Simulation summary

La2MgZrO6 [P2_1/c, monoclinic]; r2SCAN; mean phonon frequency (La): 129 cm-1; mean phonon frequency (Mg): 323 cm-1; mean phonon frequency (Zr): 238 cm-1; mean phonon frequency (O): 383 cm-1
MgHfRh2 [Fm-3m]; r2SCAN; mean phonon frequency (Mg): 289 cm-1; mean phonon frequency (Hf): 126 cm-1; mean phonon frequency (Rh): 156 cm-1
NiSi(BO3)2 [R-3]; r2SCAN+U; mean phonon frequency (Ni): 216 cm-1; mean phonon frequency (Si): 499 cm-1; mean phonon frequency (B): 917 cm-1; mean phonon frequency (O): 590 cm-1
MAX-phase V2GeC; r2SCAN; mean phonon frequency (V): 271 cm-1; mean phonon frequency (Ge): 174 cm-1; mean phonon frequency (C): 608 cm-1